{"formula": "B2H6 adsorbate on a clean MgO(100) substrate", "case": "adsorbed without dissociation, 0.71/nm²", "xc": "r2SCAN+rVV10", "remark": "at best metastable, as a reacted form is lower in r2SCAN+rVV10", "shortest adsorbate-surface H(ads)···Mg(surf) contact (non-bonded) [angstrom]": 2.52, "largest B-H bond length change, adsorbed minus free molecule [angstrom]": 0.007}